At the r2SCAN level, monoclinic Zn2Pt3O8 (C2/m) (remark: elastically unstable) shows a ρ of 9.32 g/cm^3. According to r²SCAN+rVV10, rhombohedral Bi3Se4 (R-3m) (remark: elastically unstable) has a ρ of 7.69 g/cm^3. At the r2SCAN level, monoclinic YNb(PO4)2(SO4) (Cc) shows a ρ of 2.95 g/cm^3. At the r2SCAN level, trigonal CaRuVO6 (P-31c) shows a ρ of 4.35 g/cm^3. At the r2SCAN level, monoclinic Fe13Co2 (C2/m) shows a ρ of 8.07 g/cm^3. At the r²SCAN+U level, rhombohedral Ba2La2NiW2O12 (R-3m) shows a ρ of 7.69 g/cm^3. At the r2SCAN level, orthorhombic Ba2Pd (Pnma) (remark: elastically unstable) shows a ρ of 5.56 g/cm^3. According to r2SCAN, tetragonal TiCuAu (I4mm) has a ρ of 11.3 g/cm^3. According to r²SCAN+rVV10, orthorhombic C12H12NaO12Y (C222_1) has a ρ of 2.01 g/cm^3. At the r2SCAN level, tetragonal Ag2Zn5Ga (I4mm) shows a ρ of 8.31 g/cm^3. According to r²SCAN+rVV10, Nb2VTe4Se2 (P3m1) has a ρ of 6.45 g/cm^3. According to r2SCAN, rhombohedral CaAg6F8 (R-3) (remark: elastically unstable) has a ρ of 6.38 g/cm^3. According to r2SCAN, monoclinic AgHfVO5 (C2/c) has a ρ of 6.08 g/cm^3. According to r2SCAN, Na2Ba4W2O11 (Amm2) has a ρ of 6.35 g/cm^3. According to r2SCAN, tetragonal InGaSn (I4mm) (remark: elastically unstable) has a ρ of 7.01 g/cm^3. According to r²SCAN+U, monoclinic Ti5NbO12 (C2/m) has a ρ of 4.51 g/cm^3. At the r2SCAN level, orthorhombic AgCuZrS3 (Cmcm) (remark: elastically unstable) shows a ρ of 5.33 g/cm^3. At the r2SCAN level, orthorhombic Co5Ge3 (Cmmm) shows a ρ of 9.22 g/cm^3. In experiments on V2WO6 (P42/mnm), the density is 6.64 g/cm³ (trirutile, powder, X-ray density). According to r²SCAN+U, V2WO6 (P42/mnm) has a ρ of 6.61 g/cm^3. According to r2SCAN, Sr2NiRh3Sn4 (P-4m2) has a ρ of 7.67 g/cm^3. At the r²SCAN+rVV10 level, rhombohedral LaAgTeSe (R-3m) shows a ρ of 6.45 g/cm^3. At the r²SCAN+U level, Sr2TaVO6 (P21/c) shows a ρ of 6.70 g/cm^3. According to r2SCAN, tetragonal FeNiPt4Ga2 (P4/mmm) has a ρ of 15.2 g/cm^3. At the r2SCAN level, La12Co6Au (Im-3) shows a ρ of 7.15 g/cm^3. At the r²SCAN+rVV10 level, orthorhombic Ba5P2O2 (Fmmm) shows a ρ of 4.65 g/cm^3. At the r2SCAN level, orthorhombic Hf2Fe5GaB2 (Pbam) shows a ρ of 10.2 g/cm^3. Experiment gives CaMnF6 (LiSbF6 type, R-3) a density of 3.07 g/cm³ (powder, X-ray density). According to r²SCAN+U, monoclinic CaMnF6 (C2/m) has a ρ of 2.86 g/cm^3. At the r2SCAN level, Cu3V2O9(O2) (C2/m) shows a ρ of 3.56 g/cm^3. According to r²SCAN+rVV10, orthorhombic Ba2InSbS5 (Cmc2_1) has a ρ of 4.63 g/cm^3. At the r2SCAN level, Mg4ZnIn5 (P4/mmm) shows a ρ of 5.52 g/cm^3. According to r2SCAN, orthorhombic BaYSn3 (Cmcm) has a ρ of 5.91 g/cm^3. According to r2SCAN, orthorhombic Ti2AuO (Cmcm) has a ρ of 9.64 g/cm^3.